Hf2Nb2CN2 [Imm2] by DFT-HSE06 → DOS near E$_F$ (about ±0.4 eV) 0.304 states/eV per atom
SnSSe [C2/m], sheet, 2 layers by optB86b-vdW → electron affinity (EA) 5.38 eV
tetragonal La$_2$Sc$_2$Ge$_2$N (100) [I4/mmm], 8.7 Å thick by DFT-HSE06 → work function φ 2.85 eV
monoclinic Rb$_2$HOBr (010) [P2$_1$/m], 8.8 Å thick by DFT (LDA) (remark: doubtful: it includes the strain energy of another functional's geometry) → γ$_{surf}$ 0.29 J/m²
MgCd$_2$S$_3$, (10-10) thin film, thickness ≈ 10 Å, indexed as {211} in the underlying cubic cell, Mn substituted for the outermost Cd by DFT-PBEsol → calculated electronic band gap 0.46 eV
FeCo6Pd [P3m1] by PET-OMat-S (machine-learned potential) (remark: without LO-TO splitting) → highest-frequency Γ mode without LO–TO splitting 274 cm-1
CrTe2I [C2/m], neutral I-on-Te antisite (next to 1 Cr and 2 Te), 24-atom cell by rVV10 (remark: doubtful: the moment doesn't fit the electron count, so bands are partly filled on this k-mesh) → net spin magnetisation per cell 16.04 μB, maximum spin magnetic moment on a single atom 3.035 μB
MgMoF6 [R-3] by DFT-HSE06 → maximum spin magnetic moment on a single atom 1.726 μB
orthorhombic CaCu$_2$O$_4$ [Pmna] by DFT-r2SCAN → calculated largest spacing between adjacent energy levels near the Fermi level 1.165 eV, calculated highest occupied to lowest unoccupied eigenvalue gap 1.165 eV
tetragonal MnIr$_3$Al$_2$ [P4/mmm], neutral Al vacancy, 24-atom cell, chemical potentials of the pure elements by DFT-PBEsol → E$_f$ 3.34 eV
KCd2F5 [Immm] by r²SCAN+D3(BJ)-ATM → volume 14.4 Å³/atom
TaVPt6 [P4/mmm], neutral Ta-on-Pt antisite (next to 8 Pt and 4 V), 32-atom cell, from the pure elements by DFT-r2SCAN (remark: doubtful) → E$_f$ 0.33 eV